Computed values

W(110) (clean surface), reaction HfCp(NMe2)3 → C11H22HfN3* + H* (by C-H scission; HfCp(NMe2)3 = (cyclopentadienyl)tris(dimethylamido)hafnium) at a full inhibitor layer of aniline (bound by aniline → C6H6N* + ½ H2; 2.7 per nm²), 1.48 nm² supercell, gas pressure 10 Pa by transition-state theory on rev-vdW-DF2//r2SCAN+rVV10 (remark: not checked against measurements; a product has no bond to the surface, and might desorb; with estimated vibrations) → log10 of the rate constant of the reverse reaction in s⁻¹ at 250 °C 8.7
non-crystalline SiO2 with 4.1 surface OH groups per square nanometer, MoO2Cl2 adsorbed on a full inhibitor layer of (dimethylamino)dimethyl(octyl)silane (bound by SiMe2(nOct)(NMe2) + H* → SiC10H23* + C2H7N; 2.8 per nm²), less one molecule per cell,, 1.45 nm² periodic slab model by rev-vdW-DF2//r2SCAN+rVV10 (remark: not checked against measurements; one patch of a glass that a learned potential made; the reference layer relaxed to a lower form; the slab has a lower form) → non-dissociative adsorption energy (negative if bound) -0.49 eV
Cu(100) (clean surface), reaction Ru(tmm)(CO)3 → Ru(tmm)(CO)2* + CO* (Ru(tmm)(CO)3 = tricarbonyl(trimethylenemethane)ruthenium), 1.01 nm² periodic slab model by r2SCAN+rVV10 → Bader net atomic charge of the reacting Cu at the saddle point 0.16 e, Bader net atomic charge of the reacting Ru at the saddle point 0.58 e, Bader net atomic charge of the reacting C at the saddle point 0.80 e
Ru(0001) (clean surface), reaction [C6H6N]* + Si(OH)(OtBu)3 → OH* + [C6H6N]Si(OtBu)3* (Si(OH)(OtBu)3 = tris(tert-butoxy)(hydroxy)silane) at a full inhibitor layer of aniline (bound by aniline → C6H6N* + ½ H2; 1.9 per nm²), 1.57 nm² periodic slab model by rev-vdW-DF2//r2SCAN+rVV10 (remark: not checked against measurements) → adsorbed-product state energy with respect to the isolated reactants -0.53 eV
non-crystalline Al2O3 with 7.2 surface OH groups per square nanometer, reaction O-H* + Ru(acac)2(CO)2 → O-Ru(acac)(CO)2* + Hacac (Ru(acac)2(CO)2 = bis(acetylacetonato)dicarbonylruthenium), 2.22 nm² supercell, gas pressure 10 Pa by transition-state theory on r2SCAN+rVV10 (remark: this method missed its lab check on sticking probabilities; one patch of a glass that a learned potential made; the slab has a lower form) → E_a(from adsorbed state, 250 °C) in the Arrhenius rate law 1.71 eV, base-10 logarithm of the Arrhenius A factor for reaction from the adsorbed precursor state in s⁻¹ at 250 °C 14.1, log10 of the first-order rate constant for reaction of the adsorbed species, in s⁻¹, at 250 °C -2.3, log10 of the rate constant of the reverse reaction in s⁻¹ at 250 °C 5.6, log10 of the probability of reaction per gas-surface collision at 250 °C -11.0
hexagonal La2O3(0001) surface with a hydroxyl density of 10.0 OH/nm², reaction HfCl4 → HfCl3* + Cl* at a full inhibitor layer of aniline (bound by aniline + OH* → C6H6N* + H2O; 3.3 per nm²), less one molecule per cell,, 1.20 nm² supercell, gas pressure 10 Pa by transition-state theory on optB88-vdW//r2SCAN+rVV10 (remark: not checked against measurements; from a constrained structure, not a true saddle; other bonds change too; the inhibitors move aside, over an unknown barrier; the slab has a lower form; the surface has many forms, and lower ones may exist; with estimated vibrations) → common logarithm of the net per-site reaction rate in s⁻¹ at 150 °C, competition from other reactions ignored 4.1, common logarithm of the net per-site reaction rate in s⁻¹ at 250 °C, competition from other reactions ignored 4.0, common logarithm of the net per-site reaction rate in s⁻¹ at 350 °C, competition from other reactions ignored 2.8
non-crystalline HfO2 with 6.7 surface OH groups per square nanometer, reaction O-H* + Hf(NMe2)4 → O-Hf(NMe2)3* + HNMe2 (Hf(NMe2)4 = tetrakis(dimethylamido)hafnium) at a full inhibitor layer of pyrrole (bound by pyrrole + OH* → C4H4N* + H2O; 3.3 per nm²), less one molecule per cell,, 1.19 nm² periodic slab model by ωB97M-V//r2SCAN+rVV10 (remark: not checked against measurements; one patch of a glass that a learned potential made; the top may be a constrained point on the way into the layer) → transition-state energy relative to the separated reactants -1.10 eV, transition-state energy relative to the adsorbed state 0.27 eV, transition-state energy difference between the inhibited and uninhibited surfaces (inhibited − uninhibited, each at its best site) 1.03 eV
bare TiN(100), dicarbonyl(cyclopentadienyl)(ethyl)ruthenium adsorbed on a full inhibitor layer of aniline (bound by aniline → C6H6N* + ½ H2; 4.5 per nm²), less one molecule per cell,, 1.78 nm² cell, gas at 10 Pa by transition-state theory on rev-vdW-DF2//r2SCAN+rVV10 (remark: not checked against measurements; with estimated vibrations) → log10 θ_eq of the intact molecule at 250 °C, neglecting reactions -9.0
amorphous WO3, OH coverage 4.1 nm⁻² (native WOx model), reaction [C4H9O3P]H* + HfCl4 → [C4H9O3P]HfCl3* + HCl at a full inhibitor layer of butylphosphonic acid (bound by BuPO3H2 + OH* → PC4H10O3* + H2O; 1.4 per nm²), 1.46 nm² periodic slab model by r2SCAN+rVV10 (remark: not checked against measurements; an unconfirmed saddle; one patch of a glass that a learned potential made) → transition-state energy relative to the separated reactants -0.72 eV, transition-state energy relative to the adsorbed state 0.49 eV
Ge(100)-(2×1), with one H on each dimer atom, reaction Ge-H* + PH2(tBu) → Ge-tBu* + PH3 (PH2(tBu) = (tert-butyl)phosphine), 1.28 nm² cell by ωB97M-V//r2SCAN+rVV10 (remark: r2SCAN+rVV10 missed its lab check on barriers; from a constrained structure, not a true saddle) → transition-state energy relative to the adsorbed state 2.64 eV, transition-state energy relative to the separated reactants 2.19 eV
bare Mo(110), MoO2Cl2 adsorbed on a full inhibitor layer of benzenethiol (bound by PhSH → C6H5S* + ½ H2; 2.0 per nm²), 1.54 nm² cell, gas at 10 Pa by transition-state theory on optB88-vdW//r2SCAN+rVV10 (remark: not checked against measurements; the inhibitors move aside, over an unknown barrier; with estimated vibrations) → log10 θ_eq of the intact molecule at 400 °C, neglecting reactions -0.1
wurtzite CoO(0001) with 5.7 bridging OH per nm² (a model of native cobalt oxide), reaction O-[C6H11]* + Ru(EtCp)2 → O-Ru(EtCp)* + [C6H11]EtCp* (Ru(EtCp)2 = bis(ethylcyclopentadienyl)ruthenium) at a full inhibitor layer of 3-hexyne (bound by hexyne + H* → C6H11*; 2.8 per nm²), less one molecule per cell,, 1.40 nm² supercell, gas pressure 10 Pa by transition-state theory on rev-vdW-DF2//r2SCAN+rVV10 (remark: not checked against measurements; a higher saddle may lie on the way; an unconfirmed saddle; the product can fall back, so it assumes a further step that takes 1 s; this method nearly closes the oxide's gap; with estimated vibrations) → common logarithm of the net per-site reaction rate in s⁻¹ at 150 °C, competition from other reactions ignored -29.7, common logarithm of the net per-site reaction rate in s⁻¹ at 250 °C, competition from other reactions ignored -26.4, common logarithm of the net per-site reaction rate in s⁻¹ at 350 °C, competition from other reactions ignored -24.6
bare cubic TaN(100), distorted, reaction Ta(NMe2)5 → Ta(NMe2)4* + NMe2* (Ta(NMe2)5 = pentakis(dimethylamido)tantalum), 1.54 nm² periodic slab model by r2SCAN+rVV10 (remark: not checked against measurements; a structure isn't fully relaxed; the ideal slab's distortion is peculiar to this cell) → adsorbed-product state energy with respect to the isolated reactants -5.32 eV
amorphous-like RuO2 layer on Ru(0001) with 3.8 surface OH per nm² (modelling Ru's native oxide), reaction C3H9OSi* + H* → C3H10OSi at a full inhibitor layer of (dimethylamino)trimethylsilane (bound by SiMe3(NMe2) + H* → SiC3H9* + C2H7N; 2.5 per nm²), 1.57 nm² periodic slab model by transition-state theory on optB88-vdW//r2SCAN+rVV10 (remark: r2SCAN+rVV10 missed its lab check on layers' densities and losses; its electronic state is in doubt; one patch of a glass that a learned potential made) → Arrhenius activation energy E_a,f of the forward step, T = 250 °C 0.51 eV, base-10 logarithm of the forward rate constant in s⁻¹ at 250 °C 8.4, log10 of the rate constant of the reverse reaction in s⁻¹ at 250 °C 10.0, E_a for desorption of the gaseous product (Arrhenius, 250 °C) 1.56 eV, common logarithm of k_des in s⁻¹ for the volatile product at 250 °C 3.7
a-Si3N4 with an areal density of 4.3 per nm² for NH2 and 4.3 per nm² for NH, bis(ethylcyclopentadienyl)ruthenium adsorbed on a full inhibitor layer of phenol (bound by phenol → C6H5O* + H*; 1.7 per nm²), less one molecule per cell,, 1.16 nm² periodic slab model by transition-state theory on HSE06-D3(BJ)//r2SCAN+rVV10 (remark: not checked against measurements; one patch of a glass that a learned potential made; the slab has a lower form; with estimated vibrations) → Arrhenius E_a for molecular desorption at 250 °C 1.24 eV, log10 k_des (k_des in s⁻¹) for desorption of the intact molecule at 150 °C 3.4, log10 k_des (k_des in s⁻¹) for desorption of the intact molecule at 250 °C 6.3, log10 k_des (k_des in s⁻¹) for desorption of the intact molecule at 350 °C 8.2
Si0.5Ge0.5(100) with OH on each dimer's Si and H on its Ge, on alternate sides of the row, reaction MoO2Cl2 → MoOCl2(H)* + O* (in which the surface's Si-Ge bond parts, with what it took from the surface in brackets, with further changes of bonds), 1.22 nm² periodic slab model by optB88-vdW//r2SCAN+rVV10 (remark: r2SCAN+rVV10 missed its lab check on barriers; one random arrangement of the alloy) → transition-state energy relative to the separated reactants -0.11 eV
Cu2O(100) with 5.6 bridging OH per nm² (a model of copper's native oxide), reaction C2H5O* + H2O → EtOH + OH* at a full inhibitor layer of ethanol (bound by EtOH + OH* → C2H5O* + H2O; 5.6 per nm²), 1.43 nm² cell by optB88-vdW//r2SCAN+rVV10 (remark: r2SCAN+rVV10 missed its lab check on layers' densities and losses) → transition-state energy relative to the adsorbed state 0.84 eV, transition-state energy relative to the separated reactants 0.70 eV, reaction energy to the fully separated products, referenced to the separated reactants 0.26 eV
Si(100)-(2×1), with one OH and one H on each dimer, and every OH on the same side of the row, methoxo(methyl)bis(methylcyclopentadienyl)hafnium adsorbed, 1.18 nm² cell by r2SCAN+rVV10 (remark: not checked against measurements) → non-dissociative adsorption energy (negative if bound) -1.06 eV